First-principles data

[DFT (r2SCAN)] HfPdIn2 (P4/mmm), Zn substituting for In, 1 in 16: mean density of states in a window of roughly ±0.4 eV centred on E_F = 0.399 states/eV per atom
[DFT (r2SCAN)] α-Ta2C (P-3m1), Ge substituting for Ta, 1 in 18: unit-cell edge length a = 3.098 Å, unit-cell edge length c = 4.975 Å, ⟨d⟩ from the doped site to its 3 NNs = 2.581 Å, ΔV_atom/V_atom = -0.120 %
[DFT (r2SCAN)] (110)-oriented NbV4Mn5 surface (P4/mmm, no. 123), thickness t = 4.1 Å (remark: doubtful): net spin moment = 0.47 μB per atom
[hybrid DFT (HSE06)] YAl2InN4 (P2/m, no. 10): maximum zone-centre vibrational frequency of the computational cell = 676.1 cm-1
[hybrid DFT (HSE06)] Cd5HgS3Se3 (Cm, no. 8), Zn_{Cd} defect (site 1 of 5), 1/15 substitution: substitution energy E_sub = -0.28 eV
[DFT-PBEsol] AgBS2 (R3c, no. 161): Voigt–Reuss–Hill shear modulus = 8.95 GPa, Hill-averaged Young's modulus = 24.63 GPa, elastic constant C11 = 72.77 GPa, elastic constant C12 = 40.44 GPa
[DFT (r2SCAN)] (100)-oriented Ta3WMo2 surface (Cmmm, no. 65), thickness t = 9.2 Å: surface energy per unit area = 2.77 J/m^2
[AM05] Cr (Pm-3n, no. 223), Cu_{Cr} defect (12-fold site), 1/32 substitution: mean density of states in a window of roughly ±0.4 eV centred on E_F = 0.889 states/eV per atom
[DFT (r2SCAN)] (100)-oriented TiV2N surface (P4/nmm, no. 129), thickness t = 7.5 Å: surface energy per unit area = 2.88 J/m^2
[TASK] IrCu, (100) film, about 11 Å thick ({111} on the underlying cubic axes), with Ag for the outermost Cu: mean density of states in a window of roughly ±0.2 eV centred on E_F = 1.117 states/eV per atom
[DFT-PBEsol] (100)-oriented SmCoSb2 surface (P4/nmm, no. 129), thickness t = 4.3 Å: vacuum work function = 4.11 eV
[DFT-PBEsol] Li2CuSn2, (001)-cut slab, about 10 Å thick, with indium in place of the outermost lithium: average distance from each atom to its closest neighbor = 2.656 Å, thickness d from the bottommost to the topmost atom = 8.382 Å, distance from a substituent to the closest unsubstituted atom of the slab = 2.847 Å
[GAM] Pb3SnS2Se2 (Pmm2, no. 25), neutral V_{S} defect (site 1 of 2), supercell size: 32 atoms, reference: pure elements (remark: doubtful: it includes the strain energy of another functional's geometry): ΔE_f = 1.64 eV
[hybrid DFT (HSE06)] Ru2CuAl3, (010) film, about 12 Å thick ({110} on the underlying cubic axes), with Ir for the outermost Ru: theoretical energy band gap = 0.00 eV
[r²SCAN+SOC] La9In3N2 (P-3m1, no. 164), neutral C_{i} defect, supercell size: 28 atoms, reference: pure elements (remark: doubtful: it includes the strain energy of another functional's geometry): ΔE_f = -1.49 eV
[SCAN+rVV10] Ag4Sn (I4/m, no. 87): mean density of states in a window of roughly ±0.4 eV centred on E_F = 0.287 states/eV per atom